Calculated properties

- RuCl2(CO)3···H pre-reaction complex for gas-phase abstraction leading to RuCl(CO)3 + HCl, doublet: ωB97M-V//ωB97X-D3(BJ) (remark: not checked against measurements) enthalpy minus the summed enthalpies of the isolated reactants, all at 298 K -149.8 kJ mol⁻¹
- amorphous phase of In-Ga-Zn-O with 2:1:1 cation stoichiometry, O atom (bonded to 1 In, 1 Ga and 1 Zn; 3.13 Å from the defect) at interstitial H (charge -1; as a hydroxyl; nearest metals Zn at 2.5 Å, Ga at 2.8 Å, In at 2.8 Å, In at 3.0 Å and In at 3.0 Å): HSE06 on r2SCAN geometries (remark: such values missed their lab check; a learned potential made the glass; it may ionize in a larger cell; metals trap two of the electrons, and in HSE06 such forms are almost never as stable as charge +1) ¹⁷O quadrupolar coupling constant C_Q 4.12 MHz
- Mo(110), with half a layer of O in threefold hollows (2×1), Ta atom (in Cl4Ta; bonded to 4 Cl, and to 2 O of the surface) of reacted TaCl5 (split into Cl4Ta (on Mo and O) and Cl (on Mo)), coverage 0.89 per nm²: r2SCAN ΔSCF on r2SCAN+rVV10 geometries (remark: not checked against measurements; other products may be lower; less sure for a transition metal in a compound) ΔEB(Ta 4f7/2) relative to Ta bound to 5 Cl in TaCl5(g), with the adsorbate-free work function φ added to the Fermi-referenced EB -3.55 eV, initial-state component of the Ta 4f7/2 XPS chemical shift with respect to Ta coordinated by 5 Cl in gaseous TaCl5, after addition of the adsorbate-free substrate's work function -0.55 eV, core-hole screening part of ΔEB(Ta 4f7/2) relative to Ta coordinated by 5 Cl in TaCl5(g), with the adsorbate-free work function Φ added -3.00 eV
- the reaction CH3CH2CH2CH3* → CH3CH2CH2CH2* + H* on Ni/Si-terminated NiSi(111): harmonic transition-state theory on RPBE//rev-vdW-DF2 log10 of the reverse rate coefficient in s⁻¹ per surface site at 300 °C, for unit coverages of the reacting species -5.2, log10 of the reactive sticking coefficient at 300 °C -17.7